First-principles data

| Compound | Space group | Functional | Result |
|---|---|---|---|
| Ba3Au2In3 | Cmcm | r²SCAN | bare intraband plasma frequency ħω_p 2.84 eV; smallest principal Drude plasma energy ħω_p 2.49 eV; lowest plasmon energy 9.37 eV; quasi-static Q_LSPR (−ε_1/ε_2) at 633 nm 0.02; solar absorptivity of the opaque material 46 %; T_lum (film thickness 10 nm) 36 % |
| CeCl3·7H2O | P-1 | r2SCAN+rVV10 | average Ce Bader charge 2.29 e; average O Bader charge -1.25 e; average H Bader charge 0.62 e; average Cl Bader charge -0.75 e |
| Y2Ti3Sn4 | Pnma | r²SCAN | magnetic moment per atom 0.31 μB/atom |
| AgAuSn4 | P2/m | r²SCAN | nearest-neighbour bond length d(Au–Sn) 2.87 Å; nearest-neighbour bond length d(Ag–Sn) 2.89 Å |
| ordered K1.5Na0.5ZnF4 | P-3m1 | r²SCAN | electron effective mass in the ab plane 0.63 m_0; effective electron mass in the c direction 0.66 m_0 |
| Ti4O | Pmmm | r²SCAN | per-atom electron population of the occupied Ti(3d) states 2.9; occupied Ti 3d band centre relative to E_F -1.49 eV; per-atom electron population of the occupied O(2p) states 4.9; occupied O 2p band centre relative to E_F -7.45 eV |
| Hg3BeS4 | I-42m | HSE06 | calculated electronic band gap 1.38 eV |
| Hf8In | I4/mmm | r²SCAN | per-atom electron population of the occupied Hf(5d) states 3.0; occupied Hf 5d band centre relative to E_F -1.57 eV; per-atom electron population of the occupied In(5s) states 1.1; occupied In 5s band centre relative to E_F -6.32 eV; per-atom electron population of the occupied In(5p) states 2.6; occupied In 5p band centre relative to E_F -2.48 eV |
| GaW4S8 | F-43m | r²SCAN | net spin moment μ_S from a spin-orbit calculation 0.23 μB per formula unit |
| AgCrSnSe4 | Imma | r2SCAN+SOC | magnetocrystalline anisotropy constant 0.080 MJ/m³; E_MAE 0.083 meV per magnetic atom |
| InSn2 | I4/mmm | r²SCAN | average In Bader charge 0.10 e; average Sn Bader charge -0.05 e |
| Ag2MnF6 | P42/mnm | HSE06 | calculated electronic band gap 2.55 eV |